r2SCAN+rVV10 run on cubic zinc blende Zn₀.₆₇Mg₀.₃₃O with Se replacing 2.08% of the anions, fully relaxed Zn₃₂Mg₁₆O₄₇Se supercell, one special quasi-random structure finished: average effective coordination number of Zn = 3.9, average bond distance of Zn to its bonded neighbors = 1.975 Å, average effective coordination number of Mg = 4.0, average bond distance of Mg to its bonded neighbors = 1.965 Å, average effective coordination number of O = 4.0, average bond distance of O to its bonded neighbors = 1.970 Å
HSE06 run on SiO₂/strained-Si₀.₇₅Ge₀.₂₅(001) (in-plane lattice constant of Si), Si atom (bonded to 1 H at 1.48 Å, 2 O at 1.63 to 1.64 Å and 1 Si at 2.36 Å; bonded to the added H; 0.1 Å into the Si0.75Ge0.25 from the interface) at interstitial H (charge 0; spin moment 1 μB; 0.9 Å into the amorphous SiO2 from the interface) in a stack (remark: one small model of the interface; the alloy is an ordered stand-in) finished: IAO atomic charge of silicon in the electronic ground state = 1.15 e
r²SCAN run on O vacancy near the interface of Al₂O₃ on cation-terminated In₀.₅Ga₀.₅As(001), 1.0 Å into the amorphous Al2O3 from interface 1, the upper cation-terminated (001) face of In0.5Ga0.5As against Al2O3, total charge 0, reaction: the O vacancy + H2 → 2 H on its cations (remark: one path at one site in one model; only H's modes are counted; not checked against measurements) finished: ZPE correction to Ea,fwd with ordinary hydrogen (protium) = -0.038 eV, ΔZPE of the forward barrier for D = -0.027 eV, ZPVE correction to the reverse reaction barrier with H = -0.075 eV, zero-point vibrational energy correction to the reverse activation barrier, deuterium isotope = -0.053 eV, ΔZPE of reaction for H = 0.036 eV, ZPE correction to ΔE_rxn with D in place of H = 0.026 eV
r²SCAN run on amorphous-phase In₂O₃, In atom (bonded to 5 O; 3.03 Å from the defect) at an O vacancy with one H 2.1 Å away (charge -1; as H on metal; the missing O was bonded to 3 In; the metals nearest to the vacant site are In at 1.6 Å, In at 1.8 Å, In at 2.1 Å, In at 3.6 Å and In at 3.8 Å) (remark: such values missed their lab check, which had only other elements; a learned potential made the glass; it may ionize in a larger cell; metals trap two of the electrons, and in HSE06 such forms are almost never as stable as charge +1) finished: nuclear quadrupole interaction constant C_Q(¹¹⁵In) = -192 MHz, asymmetry ηQ of the quadrupole coupling tensor = 0.70
RPBE on r2SCAN geometries run on Re in P63/mmc, Os migration by the vacancy mechanism, on Re's site, paired with a vacancy of Re (remark: the same calculation in r2SCAN missed its lab check on differences between solutes) finished: activation energy of diffusion with equilibrium vacancies = 5.21 eV, extrinsic diffusion activation energy (fixed vacancy concentration) = 2.08 eV
HSE06 run on O interstitial in amorphous Ga-Zn-O (Ga:Zn = 1:1), site adopting a peroxide structure at charge 0, where one O sits 1.92 and 1.93 Å from two Ga and the other 2.04 and 2.13 Å from two Zn (remark: a learned potential made the glass; not checked against measurements, and a related check on crystals missed; one site in one model; may include the glass's own relaxation; includes a lasting rearrangement of the glass) finished: E(0/2−) - E_VBM = 1.31 eV
r2SCAN ΔSCF on r2SCAN+rVV10 geometries run on hydroxylated rutile SnO2(110), with 4.7 terminal OH and 4.7 bridging OH per nm², F atom (in F5W; bonded to W; accepting an H bond from O; one of 4 alike) of the adsorbed product of the step O-H* + WF6 → O-WF5* + HF, coverage 0.78 per nm² (remark: not checked against measurements; the product may have lower forms) finished: F 1s BE shift (reference: F attached to W in WF₆ vapor) = -2.39 eV, initial-state term of ΔEB(F 1s) relative to F attached to W in WF₆ gas = -1.30 eV, screening contribution to the F 1s binding energy shift with respect to F bound to W in gaseous WF₆ = -1.09 eV
optB88-vdW//rev-vdW-DF2 run on NO adsorbed on Mo(110) precovered with 2.9 (CH3)3CN per nm², 1.75 nm² cell (remark: the same calculation in rev-vdW-DF2 missed its lab check on clean surfaces) finished: adsorbate binding energy (negative = attractive) = -3.77 eV